r2SCAN+D3(BJ)-ATM run on Ag2GeSbS4 (space group Pmn21), (010) surface, 12.0 Å film finished: specific surface energy = 0.3 J m-2
PBEsol run on CoGa2 (space group Cmcm), (010) surface, 12.6 Å film finished: specific surface energy = 1.4 J m-2
LDA run on AuCsTeSe2(001) slab (space group C2/c, #15), 14.5 Å thick film (remark: doubtful: it includes the strain energy of another functional's geometry) finished: specific surface energy = 0.2 J m-2
r²SCAN run on WTa2ZrC4(11-20) slab (space group R3m, #160), 6.3 Å thick film finished: specific surface energy = 3.1 J m-2
r²SCAN run on AgBa2O4(100) slab (space group I4/mmm, #139), 10.3 Å thick film finished: specific surface energy = 0.9 J m-2
HSE06 run on Ta8Ni (space group I4/mmm), (110) surface, 13.5 Å film (remark: doubtful: it includes the strain energy of another functional's geometry) finished: specific surface energy = 2.9 J m-2
r²SCAN run on TaMo6 (space group R-3), (11-20) surface, 5.9 Å film finished: specific surface energy = 3.3 J m-2
MS-B86bl run on InTeS(110) slab (space group P21/c, #14), 8.4 Å thick film (remark: doubtful: it includes the strain energy of another functional's geometry) finished: specific surface energy = 0.2 J m-2
WC run on PtRh3(0001) slab (space group P63/mmc, #194), 4.4 Å thick film (remark: doubtful: it includes the strain energy of another functional's geometry) finished: specific surface energy = 2.1 J m-2
MS-PBEl run on Ruddlesden-Popper Sr3Fe2O6 (space group I4/mmm), (101) surface, 11.2 Å film (remark: not the ground state; doubtful: it includes the strain energy of another functional's geometry) finished: specific surface energy = 0.7 J m-2
HSE06 run on Cu3Sr(11-20) slab (space group R-3m, #166), 6.2 Å thick film (remark: doubtful: it includes the strain energy of another functional's geometry) finished: specific surface energy = 0.9 J m-2
PET-MAD-S 1.6 (machine-learned potential) run on CaZn3Al (space group I4mm), (100) surface, 8.3 Å film finished: specific surface energy = 1.0 J m-2
r2SCAN+SOC run on PdSrP(11-20) slab (space group P63/mmc, #194), 8.2 Å thick film (remark: doubtful: it includes the strain energy of another functional's geometry) finished: specific surface energy = 1.1 J m-2
HISS+SOC run on WGeAs(110) slab (space group C2/m, #12), 12.1 Å thick film (remark: doubtful: it includes the strain energy of another functional's geometry) finished: specific surface energy = 1.7 J m-2
HSE06 run on MnFe4Ni5 (space group P4/m), (101) surface, 8.9 Å film (remark: doubtful: it includes the strain energy of another functional's geometry) finished: specific surface energy = 2.1 J m-2
r²SCAN run on LaSrTeSe(11-20) slab (space group R3m, #160), 6.6 Å thick film finished: specific surface energy = 0.8 J m-2
WC run on ZnAgAu2(110) slab (space group P4/mmm, #123), 8.3 Å thick film (remark: doubtful: it includes the strain energy of another functional's geometry) finished: specific surface energy = 1.4 J m-2
r²SCAN run on ZnMoZrHf(110) slab (space group F-43m, #216), 9.3 Å thick film finished: specific surface energy = 2.0 J m-2
r²SCAN run on Cu2Y3(110) slab (space group Cmmm, #65), 12.7 Å thick film finished: specific surface energy = 1.3 J m-2
r²SCAN run on TiZr2Ge2(101) slab (space group P4/mbm, #127), 11.6 Å thick film finished: specific surface energy = 2.2 J m-2
LDA run on VTi3C3(001) slab (space group Cmcm, #63), 10.8 Å thick film (remark: doubtful: it includes the strain energy of another functional's geometry) finished: specific surface energy = 2.1 J m-2
MACE-MPA-0 (machine-learned potential) run on NbTaSe8(100) slab (space group P422, #89), 17.6 Å thick film finished: specific surface energy = 0.1 J m-2
HSE06 run on Pt8W(001) slab (space group I4/mmm, #139), 5.8 Å thick film (remark: doubtful: it includes the strain energy of another functional's geometry) finished: specific surface energy = 2.3 J m-2
HISS run on ScY2N3(010) slab (space group Immm, #71), 4.8 Å thick film (remark: doubtful: it includes the strain energy of another functional's geometry) finished: specific surface energy = 1.1 J m-2